DFT results

Formula; Case; Functional; Remark; Removal energy (at the easiest site found, with any ligands taken from the surface) [eV]
H-capped Si0.5Ge0.5(100)-(2×1) (one H per dimer atom) after uptake of 4.9 HF per nm²; removal of one surface atom as SiF3(g), 1.23 nm² cell; RPBE//r2SCAN+rVV10; "not checked against measurements; a rebuilt layer, which a real surface needn't reach; an upper bound; one random arrangement of the alloy"; 2.47
hydroxylated β-Ga2O3(010) (initially 5.8 terminal and 5.8 bridging OH/nm²) with 2.9 OH/nm² replaced by F; removal of one surface atom as GaF3(g), 1.37 nm² cell; RPBE//r2SCAN+rVV10; "not checked against measurements; an upper bound"; 4.27
rearranged form of amorphous SiO2 with OH, after adsorbing 4.1 HF per nm²; removal of one surface atom as SiF4(g), 1.45 nm² cell; rev-vdW-DF2//r2SCAN+rVV10; "not checked against measurements; a rebuilt layer, which a real surface needn't reach; an upper bound; one patch of a glass that a learned potential made"; 4.13
4H-SiC(0001), with one H on each top Si atom, after adsorbing 4.1 HF per nm²; removal of one surface atom as SiF3(g), 0.98 nm² cell; HSE06//r2SCAN+rVV10; "not checked against measurements; a rebuilt layer, which a real surface needn't reach; an upper bound; on the hexagonally stacked one of this polytype's two terraces"; 3.99
initially clean α-Al2O3(0001) surface after adsorption of 7.3 HF molecules per nm²; removal of one surface atom as AlF3(g), 1.37 nm² cell; r2SCAN+rVV10; "not checked against measurements; a rebuilt layer, which a real surface needn't reach; an upper bound"; 4.58
initially bare Al(110), after adsorbing 8.9 I per nm²; removal of one surface atom as AlI3(g), 0.90 nm² cell; rev-vdW-DF2//r2SCAN+rVV10; "not checked against measurements; a rebuilt layer, which a real surface needn't reach; an upper bound"; 1.14
(111) surface of cubic bixbyite In2O3, initially clean, following adsorption of 10.1 HF nm⁻²; removal of one surface atom as InF3(g), 1.78 nm² cell; rev-vdW-DF2//r2SCAN+rVV10; "not checked against measurements; a rebuilt layer, which a real surface needn't reach; an upper bound"; 3.23
(110) face of Mo carrying half a monolayer of O adatoms in threefold hollows with 2×1 periodicity, following adsorptive uptake of 21.5 F per nm²; removal of one surface atom as MoOF4(g), 1.12 nm² cell; rev-vdW-DF2//r2SCAN+rVV10; "not checked against measurements; a rebuilt layer, which a real surface needn't reach; an upper bound"; 2.22
hydroxylated monoclinic ZrO2(-111) with 4.5×10¹⁴ bridging OH/cm², after adsorbing 6.0×10¹⁴ HF/cm²; removal of one surface atom as ZrF4(g), 1.33 nm² cell; rev-vdW-DF2//r2SCAN+rVV10; "not checked against measurements; a rebuilt layer, which a real surface needn't reach; an upper bound"; 4.98
F/TiN(100) with 16.8 F atoms nm⁻² adsorbed on the originally clean surface; removal of one surface atom as TiF(g), 0.71 nm² cell; RPBE//r2SCAN+rVV10; "not checked against measurements; a rebuilt layer, which a real surface needn't reach; an upper bound; the slab may be too thin"; 6.59
Si(100)-(2×1), with one H on each dimer atom, after replacing 6.8 H per nm² by F; removal of one surface atom as SiF2(g), 1.18 nm² cell; r2SCAN+rVV10; "not checked against measurements; an upper bound"; 4.92
HBr-adsorbed a-HfO2 (10.0 HBr/nm², initially bare surface); removal of one surface atom as HfBr4(g), 1.20 nm² cell; r2SCAN+rVV10; "not checked against measurements; a rebuilt layer, which a real surface needn't reach; an upper bound; one patch of a glass that a learned potential made"; 1.66
initially unpassivated silver (111) surface with chlorine adsorbed to an areal density of 10.4 atoms/nm²; removal of one surface atom as AgCl(g), 0.86 nm² cell; r2SCAN+rVV10; "not checked against measurements; a rebuilt layer, which a real surface needn't reach; an upper bound"; 2.40
initially bare wurtzite ZnO(10-10) after replacing 4.5 O per nm² by 2 Cl apiece; removal of one surface atom as ZnCl2(g), 1.34 nm² cell; RPBE//r2SCAN+rVV10; "not checked against measurements; a rebuilt layer, which a real surface needn't reach; an upper bound"; 0.94
F-covered Ge(100) at 12.5 F atoms/nm², starting from the clean p(2×2) buckled-dimer surface; removal of one surface atom as GeF(g), 1.28 nm² cell; r2SCAN+rVV10; "not checked against measurements; a rebuilt layer, which a real surface needn't reach; an upper bound"; 4.30
rearranged OH-bearing amorphous InGaZnO4 slab with 6.9 Cl atoms per nm² in place of OH; removal of one surface atom as GaCl3(g), 1.16 nm² cell; RPBE//r2SCAN+rVV10; "not checked against measurements; a rebuilt layer, which a real surface needn't reach; an upper bound; one patch of a glass that a learned potential made"; 1.75
TiO2(110) (rutile, initially clean) + 5.2 HCl(ads) per nm²; removal of one surface atom as H2O(g), 1.15 nm² cell; rev-vdW-DF2//r2SCAN+rVV10; "not checked against measurements; a rebuilt layer, which a real surface needn't reach; an upper bound; sensitive to the slab's thickness"; 1.10
initially bare RuAl(110), after adsorbing 8.0 I per nm²; removal of one surface atom as RuI4(g), 1.00 nm² cell; RPBE//r2SCAN+rVV10; "not checked against measurements; an upper bound; r2SCAN+rVV10's magnetism here may be an artefact"; 2.34
initially bare InP(110) surface at HF coverage of 4.1 nm⁻²; removal of one surface atom as InF3(g), 1.47 nm² cell; RPBE//r2SCAN+rVV10; "not checked against measurements; a rebuilt layer, which a real surface needn't reach; an upper bound"; 2.50
initially bare W(110), after adsorbing 10.6 O per nm²; removal of one surface atom as WO3(g), 0.85 nm² cell; r2SCAN+rVV10; "not checked against measurements; an upper bound"; 11.43
(2×2)-O/Ru(0001) (1/4 ML O, hcp) with an additional 23.8 F nm⁻² adsorbed; removal of one surface atom as RuF3(g), 1.01 nm² cell; rev-vdW-DF2//r2SCAN+rVV10; "not checked against measurements; a rebuilt layer, which a real surface needn't reach; an upper bound"; 3.72
originally adsorbate-free diamond(100) with rows of non-buckled dimers in 2×1 order, with 15.8 F nm⁻² added by adsorption; removal of one surface atom as CF(g), 1.01 nm² cell; HSE06//r2SCAN+rVV10; "not checked against measurements; an upper bound; r2SCAN+rVV10's magnetism here may be an artefact"; 8.82
initially clean NiSi(010) (Pnma setting, b the shortest axis) after adsorption of 3.5 I/nm²; removal of one surface atom as NiI2(g), 1.13 nm² cell; rev-vdW-DF2//r2SCAN+rVV10; "not checked against measurements; a rebuilt layer, which a real surface needn't reach; an upper bound; the starting surface has a lower form"; 5.06
initially bare Cu(110), after adsorbing 5.6 I per nm²; removal of one surface atom as CuI(g), 0.72 nm² cell; rev-vdW-DF2//r2SCAN+rVV10; "not checked against measurements; an upper bound"; 3.77
initially bare Ni(111), after adsorbing 9.6 Cl per nm²; removal of one surface atom as NiCl2(g), 0.62 nm² cell; RPBE//r2SCAN+rVV10; "not checked against measurements; an upper bound; its electronic state is in doubt"; -0.70
restructured a-Si3N4 with NH2 and NH groups after adsorption of 5.2 HF molecules per nm²; removal of one surface atom as SiF4(g), 1.16 nm² cell; RPBE//r2SCAN+rVV10; "not checked against measurements; a rebuilt layer, which a real surface needn't reach; an upper bound; one patch of a glass that a learned potential made"; 5.07
Cl/GaAs(110) with 8.9 Cl atoms nm⁻² adsorbed on the originally clean surface; removal of one surface atom as GaCl3(g), 1.35 nm² cell; rev-vdW-DF2//r2SCAN+rVV10; "not checked against measurements; a rebuilt layer, which a real surface needn't reach; an upper bound"; 0.82
F/NiAl(110) with 26.0 F atoms nm⁻² adsorbed on the originally clean surface; removal of one surface atom as AlF3(g), 0.92 nm² cell; rev-vdW-DF2//r2SCAN+rVV10; "not checked against measurements; a rebuilt layer, which a real surface needn't reach; an upper bound"; 2.43
initially bare AlN(10-10) after substitution of 3.2 N per nm², each by 3 Br; removal of one surface atom as AlBr3(g), 0.93 nm² cell; r2SCAN+rVV10; "not checked against measurements; a rebuilt layer, which a real surface needn't reach; an upper bound"; 2.92